First-principles data

We ran DFT (r2SCAN) on NiZr<sub>2</sub>Si<sub>2</sub> (#71) and found that its theoretical energy gap is 0.0 eV. We ran DFT-PBEsol on Cr3Si (Fm-3m) (+1.6% uniaxial strain along [001], other dimensions held) and found that its net magnetic moment μ is 0.3 μB per atom. When BiLa<sub>3</sub>Se<sub>3</sub> (#12) is calculated with r²SCAN+D3(BJ)-ATM, the enthalpy of formation is -1.9 eV per atom. We ran HISS on MoCs<sub>2</sub>Cl<sub>5</sub> (#123) (remark: not the ground state) and found that its lowest zone-center optical phonon frequency (negative if imaginary) is 41.24 1/cm. When Au<sub>2</sub>SiTe<sub>3</sub> (#36) is calculated with r²SCAN+D3(BJ), the theoretical energy gap is 1.0 eV. When HgMn<sub>4</sub>STe<sub>4</sub> (#160) is calculated with BLYP (remark: not the ground state; doubtful: it includes the strain energy of another functional's geometry), the enthalpy of formation is -0.2 eV per atom. We ran HSE12s on CrMo<sub>2</sub>VO<sub>6</sub> (#146) (under an applied pressure of 4 GPa) and found that its volume is 9 A^3/atom. When AlGaAg<sub>2</sub>O<sub>4</sub> (#51) is calculated with BLYP+D3, the enthalpy of formation is -1.9 eV per atom. When InGaNAs (#31) is calculated with DFT (r2SCAN), the cell parameter a is 3.778 Å, the b is 7.472 Å, the unit-cell edge length c is 5.311 Å, the crystallographic density D<sub>x</sub> is 6.058 g/cc and the average nearest-neighbor distance is 2.121 Å. We ran r²SCAN+rVV10 on Mg2PbSnS4 (Pmm2) and found that its volume is 22 A^3/atom. We ran LC-ωPBE on VRb<sub>2</sub>F<sub>4</sub> (#139) (ε<sub>biax</sub> = +1% in the (001) plane, all other strains zero) and found that its theoretical energy gap is 8.9 eV. When AgPtHf<sub>4</sub> (#123) is calculated with MACE-MPA-0 (machine-learned potential), the K<sub>0</sub> is 140 GPa. When AgCd<sub>3</sub>Ba<sub>2</sub> (#166) (at the lattice parameters of Ba<sub>2</sub>Mg<sub>3</sub>Ag) is calculated with HSE03+SOC, the electronic density of states near the Fermi level (within about 0.2 eV) is 0.805 states/eV per atom. When Ga<sub>3</sub>Zn<sub>3</sub>V (#166) is calculated with DFT (r2SCAN), the volume is 16 A^3/atom. We ran rigid-ion Morse (force field) on SnGe2O6 (Ima2) (remark: doubtful: it relaxed to a cell whose proportions differ from the given one's by over 8%) and found that its lowest zone-center optical phonon frequency (negative if imaginary) is -30.83 1/cm. We ran DFT (r2SCAN) on AlScCO (#186) and found that its enthalpy of formation is -2.0 eV per atom.